Computed values

Task: estimate the r2SCAN+rVV10 result for SrSnBi$_{2}$ [P4/mmm].
Answer: interband ε$_{2}$ at 3 eV 6.6 and interband ε$_{2}$ at 5 eV 5.4

Task: estimate the r2SCAN+rVV10 shifted to the HSE06 gap result for HgHfSe$_{2}$ [R-3m].
Answer: long-wavelength refractive index 3.34, electronic contribution to the dielectric constant 11.1, index of refraction at 589 nm 4.14, long-wavelength birefringence 0.073, birefringence at 589 nm 1.359 and direct optical absorption onset E$_{onset}$ at 1 μm⁻¹ 0.81 eV

Q: What does r2SCAN+rVV10 give for C$_{2}$H$_{10}$N$_{2}$Nd$_{2}$O$_{16}$S$_{4}$ [P-1]?
A: The valence-band density-of-states effective mass is 13 m₀, the effective density of states in the valence band at 300 K is 1.1e+21 cm⁻³ and the E(VB) − E(VB−1) is 0.00 eV.

Task: estimate the r2SCAN+rVV10 result for PbIrBr$_{6}$ [C2/m].
Answer: reflectance at 450 nm 19 %, reflectance at 550 nm 17 %, reflectance at 633 nm 15 % and reflectance at 650 nm 15 %

Task: estimate the r2SCAN+rVV10 result for ZrS$_{2}$IBr [P-1].
Answer: formation energy relative to the convex hull 8 meV/atom, cohesive energy per atom 4.26 eV/atom, density 4.22 g/cm^3 and SOC-corrected formation energy -1.238 eV/atom

Task: estimate the r2SCAN+rVV10 result for BaCaBi [I4/mmm].
Answer: DOS at the Fermi level 0.13 per eV per atom

Q: What does HSE06 give for Cs6Cr2O7 [P21/c]?
A: The computed minimum vertical gap between the valence and conduction bands is 3.42 eV.

Q: What does r2SCAN give for CsSr$_{2}$Nb$_{3}$O$_{10}$ [P4/mmm]?
A: The electron effective mass is 0.46 m₀.

Task: estimate the r2SCAN result for Mn$_{3}$Ni$_{12}$Ga [P4/mmm].
Answer: DOS at the Fermi level 0.43 per eV per atom

Q: What does r2SCAN give for La$_{2}$ZnGa [P4/mmm]?
A: The interband ε$_{2}$ at 3 eV is 10 and the interband ε$_{2}$ at 5 eV is 6.3.

Q: What does r2SCAN shifted to the HSE06 gap with spin–orbit coupling give for Pb$_{3}$CdSe$_{4}$ [R-3m]?
A: The real part of the refractive index at 589 nm with the electric field perpendicular to c is 4.80 and the refractive index at 589 nm for light polarized along c is 5.02.

Q: What does r2SCAN give for Ni$_{15}$Zn$_{4}$Sn [P4/mmm]?
A: The net spin moment μ$_{S}$ from a spin-orbit calculation is 6.38 μB per formula unit.

Task: estimate the r2SCAN result for Zr$_{6}$GeSb$_{2}$ [P-62m].
Answer: formation energy -0.8 eV/atom

Q: What does r2SCAN+rVV10 give for Cs2LiAs [Cmcm]?
A: The average Bader volume of Cs is 40.4 Å3, the average Bader volume of Li is 4.8 Å3 and the average Bader volume of As is 60.2 Å3.

Q: What does r2SCAN give for Sr$_{4}$HgTl$_{3}$ [I4/mmm]?
A: The reflectance at 450 nm is 61 %, the reflectance at 550 nm is 54 %, the reflectance at 633 nm is 73 % and the reflectance at 650 nm is 74 %.

Task: estimate the r2SCAN result for Sc$_{3}$Pt$_{2}$Ga$_{3}$ [P-62m].
Answer: V/N 18 Å^3/atom